First-principles data

compound & case & functional & result \\
\hline
[Si(C2O4)(OH)4]2- in aqueous media & octahedral, singlet, ligand bound by 2 carboxyl O; ligand, in any protonation state: oxalate & B3LYP-D4/C-PCM with no outer waters & Si-O(carboxy) bond length 1.941 angstrom; shortest silicon–hydroxide bond length 1.741 angstrom; greatest silicon–oxygen distance to coordinated OH⁻ 1.752 angstrom \\
aqueous [Si(C2HO4)(OH)3(H2O)] & trigonal bipyramidal, singlet, ligand bound by 1 carboxyl O, protonated at carboxyl O; ligand, in any protonation state: oxalate & B3LYP-D4/C-PCM with no outer waters & Si-O(carboxy) bond length 1.807 angstrom; length of the Si–O(H) bond 1.645 angstrom; Si–O distance to the aqua ligand 2.000 angstrom \\